Simulation summary

When tetragonal CaV2Ir2 (space group #139) is calculated with r2SCAN, the real dielectric function ε_1(633 nm) is 5.5 and the imaginary permittivity ε″ at 633 nm is 18.